Calculated properties

Task: estimate the r2SCAN + SOC + Boltzmann transport with a constant mean free path result for RuLuB4 (space group Pbam) (r2SCAN structure, axes c < a < b) (remark: the same calculation in r2SCAN missed its lab check).
Answer: Hall carrier concentration n_H at 295 K (from the magnitude of the mean R_H) 1.02 ×10²² cm⁻³ and Hall mobility per nanometre of carrier mean free path (T = 295 K) 2.04 cm²/(V s)

Task: estimate the PBEsol on HSE06 geometries result for a Cu interstitial (Cu_i) in α-quartz SiO2 (charge 0, spin 1/2, about C2 symmetry, nucleus: O with 2 Si at 1.62 Å, 4.57 Å from the atom with the most spin, mean of 2 alike) (remark: this charge is never the stable one).
Answer: isotropic ¹⁷O hyperfine constant A_iso -5.99 MHz, oxygen-17 anisotropic hyperfine constant b, defined by A∥ = a + 2b -1.30 MHz, C_Q(¹⁷O) -4.68 MHz and spin density integrated over the atom's Voronoi cell 0.008 electrons

Q: What does r2SCAN on r2SCAN+rVV10 geometries give for the reaction Ti-O + H2O → Ti-OH + H-O of one molecule with one Ti-O bond in a-SrTiO3 (at one 1.87 Å bond picked as typical, with the attacked Ti bonded to 4 O, and the leaving O to 2 Ti and 2 Sr at angles of 89°, 91° and 136° to the bond) (remark: not checked against measurements; a learned potential made the glass; other bonds change too; the search is unsure in glasses with a metal)?
A: The energy of the pre-reaction complex relative to the gas-phase molecule and the bare glass is 0.25 eV.

Task: estimate the r2SCAN+rVV10 result for the etch step (*Si)2(*SiCl)SiCl + HF(g) → (*Si)2(*SiCl)SiF + HCl(g) (HF replacing Cl) on chlorine-passivated Si(100)-2×1 surface with one chlorine atom on each dimer atom (1.18 nm² cell) (remark: its k-points omit Γ, so the gap may be too wide).
Answer: bottom of the slab's unoccupied states relative to vacuum at the end of the step, with any evolved gas removed -4.77 eV

Task: estimate the HSE06 result for a Mg-on-Al substitution (MgAl) in ordered Ga0.125Al0.875N (space group Cm) (an ordered alloy, on the 2a site with 4 N neighbours at a mean 1.90 Å) (remark: a further charge may be stable; not checked against measurements).
Answer: maximum stable charge state 0.00 e and lowest stable defect charge state -1 e

Q: What does r²SCAN give for Al at the coincidence-site interface formed by joining Mo(110) to Ru(0001) (one solute atom per 1.05 nm², matched at 15:16 surface cells, rotated by 24.7°, Ru strained by 3% and 0.9%) (remark: this method missed its lab check; an idealized interface, with no sites tried inside the Ru)?
A: The Δ(2γ_int) per solute atom in the Rice-Wang model, solute on the Ru fracture surface (negative = embrittling) is 0.15 eV and the change in ideal work of separation per area, solute remaining on the Ru surface is 0.02 J/m².

Q: What does rev-vdW-DF2 give for Mn on Se's site in free-standing monolayer 2H-WSe2 (remark: a lower bound, as the guest's own compounds aren't counted; not checked against measurements)?
A: The neutral defect formation energy under W-rich conditions, with μ_Mn referenced to α-Mn is 2.66 eV and the neutral defect formation energy under Se-rich conditions, with μ_Mn referenced to α-Mn is 3.41 eV.

Q: What does r2SCAN + Boltzmann transport with a constant mean free path give for Rh2SrP2 (space group I4/mmm) (r2SCAN structure) (remark: this method missed its lab check; the mean Hall coefficient's sign depends on the scattering that is assumed)?
A: The ordinary Hall effect (OHE) coefficient in a weak a-axis magnetic field at 295 K (negative for electrons) is -0.583 ×10⁻¹⁰ m³/C, the low-field ordinary R_H (295 K, H ∥ c) is -1.53 ×10⁻¹⁰ m³/C and the low-field ordinary Hall constant at 295 K, averaged over field directions (positive if hole-like) is -0.898 ×10⁻¹⁰ m³/C.

Task: estimate the scalar-relativistic MP2 result for the O + Ne system (two neutral atoms in free space) (lowest electronic state found, relative to the separate atoms) (remark: not checked against measurements).
Answer: energy relative to the separated atoms at R = 0.7 Å 65.60 eV, energy relative to the separated atoms at R = 0.8 Å 37.66 eV, energy relative to the separated atoms at R = 0.9 Å 22.51 eV, energy relative to the separated atoms at R = 1 Å 14.12 eV, energy relative to the separated atoms at R = 1.1 Å 9.347 eV and energy relative to the separated atoms at R = 1.2 Å 6.579 eV

Task: estimate the HSE06 on r2SCAN geometries result for a Zn atom (bonded to 4 O; to 5 O without the defect; 2.27 Å from the defect) at an O vacancy (charge 0; the missing O was bonded to 1 In and 2 Zn; nearest metals Zn at 1.9 Å, In at 1.9 Å, Zn at 2.3 Å, Ga at 2.8 Å and Ga at 3.0 Å) in amorphous InGaZnO4 (remark: such values missed their lab check; a learned potential made the glass).
Answer: electric quadrupole interaction constant C_Q(⁶⁷Zn) -15.5 MHz

Task: estimate the r2SCAN+rVV10//rev-vdW-DF2 result for the reaction Al(C2H5)3* + TiCpCl3* → Al(C2H5)3Cl* + TiCpCl2* on Al-terminated γ-TiAl(110) (remark: this method puts whole depositions too far uphill; the energy of spin polarization is rev-vdW-DF2's; the slab's lower magnetic state isn't used).
Answer: Δ_rE for separately adsorbed species -0.78 eV

Q: What does rev-vdW-DF2 give for SiF* dissociation to F* + Si* over Si-terminated TaSi2(10-12) (remark: this method missed its lab check; the surface itself rearranges; the barrier may be too low, as DFT didn't follow the whole path; a much lower path may exist)?
A: The activation energy from the adsorbed reactant is 1.20 eV.

Q: What does PBE0-D3(BJ)//ωB97X-D3(BJ) give for the gas-phase dissociative electron attachment e⁻ + NHSiMe3 → SiMe3 + NH⁻ (parent molecule: trimethylsilylaminyl radical) (remark: not checked against measurements)?
A: The thermochemical reaction threshold ΔE(0 K) is 3.59 eV.

Task: estimate the rev-vdW-DF2 result for a 3-layer stack of MoSi2N4 in AbBcBbA BaAcAaB AbBcBbA stacking (sites lettered from the bottom, anions in capitals) (remark: not checked against measurements).
Answer: site-averaged electrostatic potential difference φ_2 − φ_1 (layers indexed bottom to top) 5.4 mV and site-averaged electrostatic potential difference φ_3 − φ_2 (layers indexed bottom to top) -5.4 mV

Task: estimate the ωB97M-V//ωB97X-D3(BJ) result for the gas-phase dissociative electron attachment e⁻ + TiCp(NMe2)3 → TiCp(NMe2)2 + NMe2⁻ (remark: not checked against measurements).
Answer: thermochemical reaction threshold ΔE(0 K) 2.14 eV

Q: What does PBEsol (partly with r2SCAN force constants) + T-matrix and Boltzmann transport give for a Co-on-B substitution (CoB) in cubic BAs (charge -1, 3 unpaired electrons, no free-carrier scattering, 1e20 defects/cm³, 300 K, relaxation-time approximation) (remark: the same calculation in r2SCAN missed its lab check on dopants that give free carriers; leaves out scattering by the defect's spin or reorientation; from a small supercell, whose images affect the defect strongly)?
A: The upper cutoff frequency for 50% of the cumulative phonon thermal conductivity is 3.7 THz and the phonon mean-free-path threshold below which 50% of heat conduction occurs is 230 nm.

Q: What does r2SCAN+rVV10 give for Ta5 cluster on freestanding monolayer MoS2 with one in 16 top S atoms missing (lowest form found, unreacted with the surface) (remark: this method missed its lab check; rests on an intact structure that is metastable against reacting with the surface)?
A: The ΔE per atom relative to bulk metal is 2.38 eV and the binding energy per atom relative to free atoms (positive = bound) is 5.93 eV.

Q: What does HSE06 on r2SCAN geometries give for a Ga atom (bonded to 4 O; 3.93 Å from the defect) at an O vacancy (charge +2; the missing O was bonded to 1 In, 2 Ga and 1 Zn; nearest metals Ga at 1.9 Å, Ga at 2.2 Å, Zn at 2.3 Å, In at 2.7 Å and Ga at 3.0 Å) in amorphous In-Ga-Zn oxide (In:Ga:Zn = 2:3:1) (remark: such values missed their lab check; a learned potential made the glass)?
A: The ⁷¹Ga quadrupole coupling C_Q (eQV_zz/h) is 14.2 MHz.

Q: What does harmonic transition-state theory on rev-vdW-DF2 give for the reaction Ru(chd)(CO)3* → Ru(chd)(CO)2* + CO* on Ru(0001) precovered with 5.0 O per nm² (1.59 nm² cell, chd: 1,3-cyclohexadiene) (remark: this method missed its lab check on clean surfaces' barriers; may be too fast, as any rise to the separated fragments isn't counted)?
A: The log₁₀ of the forward rate constant k_f (s⁻¹) at 200 °C is 11.1, the log₁₀ of the forward rate constant k_f (s⁻¹) at 300 °C is 11.5, the log₁₀ of the forward rate constant k_f (s⁻¹) at 400 °C is 11.7 and the log10 of the reactive uptake coefficient at 300 °C, excluding site blocking by the layer is 0.0.

Q: What does r²SCAN give for vacancy-mediated migration of Ti in Rh (space group Fm-3m) (on Rh's site, paired with a vacancy of Rh) (remark: this method missed its lab check on differences between solutes)?
A: The diffusion activation energy at the equilibrium vacancy concentration is 3.74 eV and the Q at fixed vacancy concentration is 1.90 eV.

Q: What does r2SCAN ΔSCF on r2SCAN+rVV10 geometries give for an N atom (in C2H9N2Si; bonded to 2 C and Si) of the adsorbed product of the step N-SiH(NMe2)2* + NH3 → N-SiH(NH2)(NMe2)* + HNMe2 (earlier: SiH(NMe2)3 binds at N-H and loses NMe2 as HNMe2) on β-Si3N4(0001) termination carrying 6.0 NH2 + 6.0 NH per nm² (coverage 0.67 per nm²) (remark: not checked against measurements; the product may have lower forms)?
A: The chemical shift ΔE_b of the N 1s core level relative to N with 2 C and one Si as bonded neighbours in an isolated HSi(NMe2)3 molecule is -1.14 eV, the initial-state contribution to the N 1s core-level shift relative to N bonded to 2 C and Si in gas-phase SiH(NMe2)3 is -0.37 eV and the final-state (screening) part of the N 1s shift (relative to N bonded to 2 C and Si in gaseous SiH(NMe2)3) is -0.77 eV.

Task: estimate the r²SCAN result for Cl migration by the interstitial mechanism in TiSi2 (space group Fddd) (at rest Cl takes a site of Si and pushes that atom out, at the highest saddle for diffusion in three dimensions, Cl next to 4 Si and 4 Ti, host Si displaced off the lattice sites).
Answer: QTAIM atomic charge q(Cl) -1.01 e and QTAIM atomic basin volume of Cl 16.3 Å3

Task: estimate the r²SCAN result for interstitial C near the interface of SiO2 on 4H-SiC(11-20) (0.9 Å into the amorphous SiO2 from interface 1, bonded to 1 C + 1 O at charge +2, bonded to 1 O at charge -2, Fermi level at the VBM of 4H-SiC, against graphite) (remark: one site in one model; includes a wider rearrangement of the stack; not checked against measurements).
Answer: E_f (q = +1) 1.39 eV

Q: What does ωB97M(2)//PBE0-D3(BJ) give for the gas-phase reaction Al(nacnac)3 → Al(nacnac)2 + nacnac (nacnac: N,N'-dimethyl-2,4-pentanediiminato) (remark: not checked against measurements; the program warned about an electronic state)?
A: The bond dissociation enthalpy (BDE) at 298 K is 365.4 kJ mol⁻¹.

Q: What does LDA give for SrHfO3 crystallized in a perovskite lattice ((111) film at -2% biaxial strain, space group P21/c, pseudocubic axes a ≤ b ≤ c) (remark: not checked against measurements)?
A: The a is 3.995 Å, the b-axis length is 4.014 Å, the length of lattice vector c is 4.014 Å, the volume per formula unit is 64.30 Å3, the average cation–anion–cation bond angle between linked octahedra is 154.6 ° and the maximum lattice angle deviation from 90° is 1.6 °.

Q: What does ωB97M-V//ωB97X-D3(BJ) give for removal of one neutral fluorine atom from MoFCl3⁺ in vacuum to leave MoCl3⁺ (remark: not checked against measurements)?
A: The dissociation energy (T = 0 K) is 4.57 eV.

Q: What does ωB97M-V without VV10//ωB97X-D3(BJ) give for gaseous MoCl5(NMe3) (name: pentachloro(trimethylamine)molybdenum) (remark: not checked against measurements)?
A: The mean static electronic polarizability ⟨α⟩ is 25.5 Å3.

Task: estimate the DD-PBE0 result for an interstitial N2 molecule in amorphous In-Ga-Zn oxide (In:Ga:Zn = 3:1:2) (at a site beside a void where it rests at charge 0 as an N2 molecule, with N bonded to Zn at 2.27 Å, and N bonded to no metal, Fermi level at the conduction band minimum, against N2 gas) (remark: a learned potential made the glass; not checked against measurements; without dispersion; one site in one model).
Answer: E_f (q = 0) 1.37 eV

Q: What does TASK on r2SCAN geometries give for bulk InAs (F-43m) in which Be substitutes for 6.25% of the In (N_Be = 1.1×10²¹ cm⁻³) (periodic array of neutral dopants, at the undoped r2SCAN+rVV10 lattice, no spin-orbit coupling) (remark: the same calculation in HSE06 missed its lab check)?
A: The calculated energy gap change due to doping, between the band edges of host character is 0.065 eV.

Q: What does r2SCAN+rVV10 give for a single Mo adatom at a close-packed step on Mo(110) with 50% Ag in the edge row, at every other site (remark: this method missed its lab check on metal adatoms; the adatom is metastable, as it's lower once it enters or rearranges the surface; the slab's magnetism may be an artefact; the added element's arrangement is assumed)?
A: The E_ads(step foot) relative to the gas-phase atom (negative = exothermic) is -5.472 eV.

Q: What does CCSD(T)//ωB97X-D3(BJ) give for the electron-induced heterolysis PH2(NCO) → PH2⁺ + NCO⁻ in the gas phase (remark: not checked against measurements)?
A: The thermochemical reaction threshold ΔE(0 K) is 9.75 eV.

Task: estimate the ωB97M-V//ωB97X-D3(BJ) result for the gas-phase dissociation Nb(NEt2)2 → Nb(NEt2) + NEt2 (remark: not checked against measurements).
Answer: energy required to break the bond at T = 0 K 3.67 eV